{"formula": "low-density a-InGaZnO4 (ρ = 5.53 g/cm³)", "case": "Zn atom (bonded to 5 O; 2.72 Å from the defect) at interstitial H (charge -1; as H on metal; nearest metals Zn at 1.7 Å, Zn at 1.9 Å, Zn at 2.1 Å, Ga at 2.7 Å and Zn at 2.7 Å)", "xc": "HSE06 on r2SCAN geometries", "remark": "such values missed their lab check; a learned potential made the glass; usually not the lowest form at this charge", "C_Q(⁶⁷Zn) [MHz]": -21.2}
{"formula": "amorphous In-Ga-Zn oxide (In:Ga:Zn = 1:1:2)", "case": "Zn atom (bonded to 5 O; to 4 O without the defect; 2.47 Å from the defect) at interstitial H (charge +1; as a hydroxyl; nearest metals Zn at 2.2 Å, Zn at 2.4 Å, Zn at 2.5 Å, Ga at 2.5 Å and In at 2.7 Å)", "xc": "r2SCAN meta-GGA", "remark": "such values missed their lab check; a learned potential made the glass; the sign means little, as η is near 1", "C_Q(⁶⁷Zn) [MHz]": 21.2, "quadrupolar asymmetry parameter ηQ": 0.93}